formula & system & theory & remark & result \\
\hline
amorphous WO₃ slab with a surface OH density of 4.1 per nm², modeling the native oxide on tungsten & tricarbonyl(2,3-dimethylbutadiene)ruthenium adsorbed, 1.46 nm² cell & transition-state theory on HSE06-D3(BJ)//r²SCAN+rVV10 & not checked against measurements; one patch of a glass that a learned potential made & Arrhenius activation energy for molecular desorption (250 °C) 0.59 eV; log10 of the rate constant for non-dissociative desorption in s⁻¹ at 150 °C 11.2; log10 of the rate constant for non-dissociative desorption in s⁻¹ at 250 °C 12.6 \\
Pb-substituted Ge (Fd-3m, dopant site fraction 3.12%, dopant density 1.4×10²¹ cm⁻³) & periodic array of neutral dopants, at the undoped r2SCAN lattice, no spin-orbit coupling, conduction band edge taken at L & HSE06 on r²SCAN geometries & not checked against measurements & rms electron–impurity matrix element times supercell volume at momentum transfer 1.11 Å⁻¹, 0.03 eV from the band edge 10 eV Å³ \\
bare molybdenum(110) & tetrakis(dimethylamido)hafnium adsorbed on a full inhibitor layer of bis(dimethylamino)dimethylsilane (bound by SiMe2(NMe2)2 → SiC6H17N2* + ½ H2; 2.0 per nm²), less one molecule per cell,, 1.54 nm² cell & optB88-vdW//r²SCAN+rVV10 & not checked against measurements; the inhibitors move aside, over an unknown barrier & adsorption energy for molecular (undissociated) adsorption, negative if favorable -1.30 eV \\
gas-phase dissociative electron attachment e⁻ + B(iPr)Cl2 → BCl2 + iPr⁻ & - & B2GP-PLYP-D3(BJ)//ωB97X-D3(BJ) & not checked against measurements & minimum energy thermochemically required for the reaction at 0 K 4.50 eV \\